CuAlSeS in I212121 by DFT (r2SCAN) → mean atomic volume 19.9 Å3/atom
NiCu7 in Fm-3m by r²SCAN with the coupling to phonons → electronic heat capacity coefficient calculated with r2SCAN, after any correction for spin-orbit interaction 6.08 mJ/(mol K²)
HgK2SnTe4 in I-42m, tetragonal by r²SCAN, on the structure from HSEsol → r2SCAN electronic dielectric constant ε∞ 7.88
GaLiSe3Zn in Cm, monoclinic by r²SCAN+rVV10 → bulk modulus B0 48 GPa
AgGaSTe in Cc, monoclinic, (2 0 -1) slab by r²SCAN+rVV10 → surface formation energy 0.47 J m-2
Ni3Sb2Te2 in Cm, monoclinic by r²SCAN, intrinsic part, bands filled at 300 K → r²SCAN intrinsic SHC for a spin current polarized along its flow direction 225 ħ/e S/cm, spin Hall conductivity (r2SCAN) 171 ħ/e S/cm
AgPd2Pt in Pmmm, orthorhombic by rev-vdW-DF2 → formation energy from the elements -0.01 eV per atom
AlSi3Ti2 in Amm2, orthorhombic, (0 0 1) slab by r²SCAN+rVV10 → surface formation energy 1.86 J m-2
AsMnNi6 in Fm-3m, cubic by DFT (r2SCAN) → ρ 8.92 g cm⁻³, energy relative to the most stable decomposition products 53 meV/atom, cohesive energy of the solid 4.40 eV per atom, DOS at the Fermi level 0.56 per eV per atom
ScNbGe in I4/mmm by DFT (r2SCAN) → bulk modulus B0 119 GPa
AlBa2NdO5 in P21, monoclinic by DFT (r2SCAN) → electronic contribution to the dielectric constant from r2SCAN 3.71
Ga4Te3 in Pnnm, orthorhombic by r²SCAN+rVV10 → ρ 5.95 g cm⁻³, energy relative to the most stable decomposition products 85 meV/atom, cohesive energy of the solid 3.08 eV per atom
Au3Sb4Tm3 in I-43d, cubic, (3 3 2) slab by DFT (r2SCAN) (remark: may be polar) → surface formation energy 0.98 J m-2
ferroelectric LiNbO3 in R3c by hybrid DFT (HSE06) → ε_inf 4.52, min ω_opt(Γ) 154 cm-1, ω_max(Γ) with LO–TO splitting 915 cm-1 [measured: electronic permittivity = 4.5 (single crystal, at 1060 nm, square of refractive index at 1.06 um)]
CaFeGe2O6 in C2/c, monoclinic by r²SCAN+U → formation energy from the elements -2.21 eV per atom
InAs in P42/mnm by hybrid DFT (HSE06) → minimum vertical separation between the two lowest conduction bands near the CBM (HSE06, up to 5 eV) 1.30 eV